Simulation summary

HSE06 gives the (001) surface of W$_4$AlSe$_8$ in F$\bar{4}$3m (film thickness 15.2 Å) a calculated energy gap of 0.00 eV.
r2SCAN predicts that Rh3Sn4 in R-3m has a calculated energy gap of 0.00 eV.
HSE06 predicts that the (110) surface of Y$_4$Ag$_3$Zn in P4/mmm (film thickness 10.1 Å) has a calculated energy gap of 0.00 eV.
WC predicts that Au$_8$SiGeO$_8$ in P$\bar{4}$ has a calculated energy gap of 0.40 eV.
HISS predicts that the (0001) surface of CuAl$_4$ in R$\bar{3}$m (film thickness 11.1 Å) has a calculated energy gap of 0.00 eV.
BLYP+D3 gives the (11$\bar{2}$0) surface of LaCu$_2$InO$_4$ in P$\bar{3}$m1 (film thickness 9.0 Å) a calculated energy gap of 0.56 eV.
HSE06 predicts that the (110) surface of NbIr$_4$Al$_5$ in P4/mmm (film thickness 6.3 Å) has a calculated energy gap of 0.00 eV.
PBEsol gives the (010) surface of Ca$_3$Mg$_2$In$_2$ in Immm (film thickness 10.0 Å) a calculated energy gap of 0.00 eV.